Simulation summary

| crystal | case | method | remark | minimum segregation energy over all sites, relative to a substitutional site in bulk Au (negative if bound) [eV] |
|---|---|---|---|---|
| thallium at the Σ5 (310)[001] symmetric tilt grain boundary in fcc gold | solute concentration at the boundary of 1 atom/0.54 nm² | r2SCAN | this method missed its lab check | -0.76 |